Calculated properties

Formula & Case & Method & Remark & Result \\
\hline
α-cristobalite SiO2(101) surface with 4.9 single silanol groups per nm² & C atom (in C6H6N; bonded to N and 2 C) of the adsorbed product of the step OH* + aniline → NHPh* + H2O, surface concentration Γ = 0.61 nm⁻² & r²SCAN ΔSCF on r²SCAN+rVV10 geometries & its lab check passed, but had no case like this; the product may have lower forms & core-level C 1s binding energy (from the vacuum level of the adsorbate-free surface, calibrated to one measured line) 291.42 eV \\
clean (100) surface of silicon with p(2×2) ordering of buckled dimers & C atom (bonded to 2 H, C and Ga; C-C 1.53 Å, C-Ga 2.00 Å; one of 2 alike) of intact adsorbed GaEt3, surface concentration Γ = 0.85 nm⁻² & HSE06 ΔSCF on r²SCAN+rVV10 geometries & its lab check passed, but had no case like this; at best metastable, as a reacted form is lower & core-level C 1s binding energy (from the vacuum level of the adsorbate-free surface, calibrated to one measured line) 288.02 eV \\
bare (110)-oriented molybdenum surface & C atom (bonded to 3 H and C; one of 2 alike) of intact adsorbed tricarbonyl(2,3-dimethylbutadiene)ruthenium, surface concentration Γ = 0.89 nm⁻² & PBEsol ΔSCF on r²SCAN+rVV10 geometries & its lab check passed, but had no case like this; at best metastable, as a reacted form is lower; a charge-transfer final state, so the main line may lie higher & core-level C 1s binding energy (from the Fermi level, calibrated to one measured line) 285.06 eV \\
hydroxylated (-111) surface of monoclinic HfO2 with 2.3 terminal and 2.3 bridging OH groups per nm² & C atom (in C11H13Hf; bonded to H, 2 C and Hf; one of 10 alike) of the adsorbed product of the step O-H* + HfCp2Me2 → O-Hf(C5H5)2Me* + CH4, surface concentration Γ = 0.76 nm⁻² & PBEsol ΔSCF on r²SCAN+rVV10 geometries & its lab check passed, but had no case like this; the product may have lower forms & core-level C 1s binding energy (from the vacuum level of the adsorbate-free surface, calibrated to one measured line) 289.67 eV \\
bare Ru(0001) & C atom (in C8H8O2Ru; bonded to H, 2 C and Ru; one of 4 alike) of reacted tricarbonyl(1,3-cyclohexadiene)ruthenium (split into C8H8O2Ru (on Ru) and CO (on Ru)), coverage 0.99 per nm² & RPBE ΔSCF on r²SCAN+rVV10 geometries & its lab check passed, but had no case like this; other products may be lower; a charge-transfer final state, so the main line may lie higher & core-level C 1s binding energy (from the Fermi level, calibrated to one measured line) 284.03 eV \\
bare Pnma-NiSi(010) (shortest cell edge along b) & C atom (in CO; bonded to O, and to Ni of the surface) of reacted Ni(CO)4 (split into C3NiO3 (on Ni and Si) and CO (on Ni)), surface concentration Γ = 0.89 nm⁻² & PBEsol ΔSCF on r²SCAN+rVV10 geometries & its lab check passed, but had no case like this; the thin slab distorts; the surface is metastable, as it has a lower form; other products may be lower & core-level C 1s binding energy (from the Fermi level, calibrated to one measured line) 286.25 eV \\
bare (111)-oriented copper surface & C atom (in C2H5Zn; bonded to 2 H, C and Zn) of reacted ZnEt2 (split into C2H5Zn (on Cu) and C2H5 (on Cu)), surface concentration Γ = 0.67 nm⁻² & RPBE ΔSCF on r²SCAN+rVV10 geometries & its lab check passed, but had no case like this; other products may be lower & core-level C 1s binding energy (from the Fermi level, calibrated to one measured line) 283.30 eV \\
amorphous Si3N4 surface with 4.3 NH2 and 4.3 NH groups per nm² & C atom (in C6O6W; bonded to O and W, and to N of the surface) of reacted W(CO)6 (inserted into a surface Si-N bond), surface concentration Γ = 0.86 nm⁻² & PBEsol ΔSCF on r²SCAN+rVV10 geometries & its lab check passed, but had no case like this; one small patch, and a learned potential made the glass; the surface is metastable, as it has a lower form; other products may be lower; less sure, as electrons probably drifted into a level that the hole pulls down & core-level C 1s binding energy (from the vacuum level of the adsorbate-free surface, calibrated to one measured line) 290.43 eV \\
bare (111)-oriented iridium surface & C atom (in C8H13Pt; bonded to 3 C) of the adsorbed product of the step Pt(MeCp)Me3 → Pt(MeCp)Me2* + Me*, surface concentration Γ = 0.98 nm⁻² & RPBE ΔSCF on r²SCAN+rVV10 geometries & its lab check passed, but had no case like this; the product may have lower forms & core-level C 1s binding energy (from the Fermi level, calibrated to one measured line) 283.47 eV \\
bare (111)-oriented rhodium surface & C atom (in C8H10O2Ru; bonded to O and Ru, and to Rh of the surface; one of 2 alike) of the adsorbed product of the step Ru(dmbd)(CO)3 → Ru(dmbd)(CO)2* + CO* (dmbd = 2,3-dimethylbutadiene), surface concentration Γ = 1.01 nm⁻² & r²SCAN ΔSCF on r²SCAN+rVV10 geometries & its lab check passed, but had no case like this; the product may have lower forms & core-level C 1s binding energy (from the Fermi level, calibrated to one measured line) 285.53 eV \\
gaseous tris(N,N'-diisopropylformamidinato)indium (In(iPr-fmd)3) & C atom (bonded to H and 2 N; one of 3 alike), isolated molecule & PBEsol ΔSCF on r²SCAN+rVV10 geometries & its lab check passed, but lacked some of these elements & core-level C 1s binding energy (from the vacuum level, calibrated to one measured line) 291.21 eV; core-level C 1s binding-energy shift (relative to C bonded to 4 H in gaseous CH4) 0.37 eV \\
bare C54-TiSi2(001) & C atom (bonded to 3 H and C) of intact adsorbed BuSH, coverage 0.64 per nm² & r²SCAN ΔSCF on r²SCAN+rVV10 geometries & its lab check passed, but had no case like this; the thin slab distorts; the surface is metastable, as it has a lower form & core-level C 1s binding energy (from the Fermi level, calibrated to one measured line) 285.48 eV \\
amorphous InGaZnO4 with 6.9 OH per nm² & C atom (in CH3Ga; bonded to 3 H and Ga) of the adsorbed product of the step O-H* + O-GaMe2* → (O)2GaMe* + CH4 (earlier: GaMe3 binds at O-H and loses Me as CH4), coverage 0.86 per nm² & HSE06 ΔSCF on r²SCAN+rVV10 geometries & its lab check passed, but had no case like this; one small patch, and a learned potential made the glass; the surface is metastable, as it has a lower form; the product may have lower forms & core-level C 1s binding energy (from the vacuum level of the adsorbate-free surface, calibrated to one measured line) 289.18 eV \\
hydroxylated α-Al2O3(0001), with 15.3 bridging OH per nm² & C atom (in C4H10Al; bonded to 2 H, C and Al; one of 2 alike) of the adsorbed product of the step O-H* + AlEt3 → O-AlEt2* + C2H6, coverage 0.73 per nm² & r²SCAN ΔSCF on r²SCAN+rVV10 geometries & its lab check passed, but had no case like this; the product may have lower forms & core-level C 1s binding energy (from the vacuum level of the adsorbate-free surface, calibrated to one measured line) 287.60 eV \\